| Crystal | Case | Method | Remark | Length of the Al–Cl bond in the adsorbed state [angstrom] |
|---|---|---|---|---|
| Al(CH3)2Cl adsorbed on Al/Ir-terminated IrAl(110) precovered with 15.6 Ir per nm² | 1.02 nm² cell | rev-vdW-DF2 | a bond is so stretched that an adsorbate may be little more than its pieces; an adsorbed state may be short-lived; it may split as it lands | 2.31 |